Computed values

r2SCAN predicts that a (110)-oriented Pt₂Hf₂Mg surface [#127] (half a plane of Mg termination above Hf) has a surface energy per unit area of 1.82 J m⁻².
HSE06 gives an arsenic dopant on a silicon site adjacent to a scandium dopant on a silicon site in 4H-SiC a total magnetisation (charge state +1) of 1 Bohr magnetons and a total magnetisation (charge state 0) of 0 Bohr magnetons.
r2SCAN predicts that the (100) surface of DyPd2Sn [Fm-3m] (ending in 2 Pd over DySn and, on the other side, ending in DySn over 2 Pd) has a γ_avg of 1.28 J m⁻² and an average of the principal surface stresses (mean of both faces, tension positive) of 1.5 N/m.
r2SCAN gives a (101̄1)-oriented GaTaTiC surface [#186] (Ga termination above Ta and C) an electron work function of 4.22 eV.
r2SCAN with HSE06 band edges gives Sn on Sb's site in alpha-AgSbS2 [C2/c] (in the growth that favours it most) a formation energy in the +1 charge state with the Fermi level at the valence band maximum of 1.26 eV, a formation energy in the 0 charge state with the Fermi level at the valence band maximum of 0.69 eV and a formation energy in the -1 charge state with the Fermi level at the valence band maximum of 1.41 eV.
r2SCAN gives a (111̄)-oriented IrSrBa₂O₆ surface [#12] (O termination above 2 Ba, from the bulk band edges) an ionization potential (IP) of 3.73 eV.
HSE06 gives C₁₄H₁₆MnN₂O₆ [#14] a calculated E_g (monolayer) of 3.40 eV.
r2SCAN+rVV10 with HSE06 band edges gives interstitial Sn in SnPO3F [P21/c] (in the growth that favours it most) a midgap formation energy of 2.64 eV.
r2SCAN+rVV10 gives HoSmS₂Br₂ [#25] (remark: 4f levels left out) an E above hull of 34 meV atom⁻¹ and a density ρ of 5.06 g/cc.
r2SCAN gives a (010)-oriented Ga₂Sc surface [#65] (Ga termination above Sc) a change in distance of the outermost Ga atoms from the slab midplane on relaxation of -0.16 Å.
HSE06 gives a vacancy on the nitrogen sublattice in Be₂SrN₂ [#140] (remark: further charges may be stable) a charge-state transition level (+2/+3) referenced to the VBM of 0.41 eV, a charge-state transition level (+2/+3) under the CBM of 2.65 eV, a charge-state transition level (+1/+2) referenced to the VBM of 0.96 eV, a charge-state transition level (+1/+2) under the CBM of 2.11 eV, a charge-state transition level (0/+1) referenced to the VBM of 3.02 eV and a charge-state transition level (0/+1) under the CBM of 0.04 eV.
r2SCAN with HSE06 band edges predicts that a nitrogen dopant on a sulfur site in Cu₂SrGeS₄ [#154] (site 6c at 0.1 0.77 0.5, in the growth that favours it most) has a formation energy in the +1 charge state with the Fermi level at the valence band maximum of 3.58 eV, a formation energy in the 0 charge state with the Fermi level at the valence band maximum of 2.62 eV and a formation energy in the -1 charge state with the Fermi level at the valence band maximum of 3.37 eV.